compound; space group; system; measured; functional; result
wurtzite AlN; P63mc; (10-10) surface, 8.1 Å film; bulk AlN (wurtzite, P63mc): band gap 5.9 eV (300 K); DFT (PBE); calculated band gap 2.52 eV
Cd2Ta2O7; Fd-3m; Tl substituting for Cd, 1 in 8; -; DFT (PBEsol); ΔE_sub 1.01 eV
MgMn₆Sn₃Ge₃; P6̄m2; -; -; WC; magnetic moment per atom 1.06 μB per atom
Al₃P₂As(1 0 0) surface; Imm2; 7.8 Å thick film; -; DFT (PBEsol); E_surf 0.91 J/m²